First-principles data

Calculations on CaV3O8 (P2_1/m) with r2SCANh (remark: the magnetic order is undecided) yield a net spin moment of 0.1 μ_B/atom. Calculations on Ho2RhCu (P2_1/m) with r2SCAN+rVV10 (remark: 4f moments left out) yield a net spin moment of 0.0 μ_B/atom. Calculations on Sr7GaRu8F48 (P1) with DFT-r2SCAN (remark: the magnetic order is undecided) yield a net spin moment of 0.2 μ_B/atom. Calculations on Na16Pt7TiH16F64 (C2/m) with DFT-r2SCAN yield a net spin moment of 0.0 μ_B/atom. Calculations on BaGeO3 (P212121) with DFT-r2SCAN yield a net spin moment of 0.0 μ_B/atom. With DFT-r2SCAN, we obtain for Ti8ON3 (Cmmm) a net spin moment of 0.0 μ_B/atom. Calculations on dolomite-type barium titanium borate (R-3) with DFT-r2SCAN yield a net spin moment of 0.0 μ_B/atom. Calculations on SrAu2Ge2 (I4/mmm) with DFT-r2SCAN yield a net spin moment of 0.0 μ_B/atom. Calculations on LiAg7Al8O16 (P-6m2) with DFT-HSE06 yield a net spin moment of 0.0 μ_B/atom. With DFT-r2SCAN, we obtain for PtCu3 (C2/m) a net spin moment of 0.0 μ_B/atom. With DFT-r2SCAN, we obtain for HfNiRh2 (P4/mmm) a net spin moment of 0.2 μ_B/atom. Calculations on CsPbBr3 (Pnma) with HSE06+D3 yield a net spin moment of 0.0 μ_B/atom.